Simulation summary

According to r²SCAN, ZrMgN2 (I4_1/amd) (-1% equibiaxial strain in (001)) has an average volume per atom of 11.3 A^3/atom.
At the PET-OMat-S (machine-learned potential) level, Ru4Al3Sn (Pmmm) shows an E_f of -0.47 eV atom⁻¹.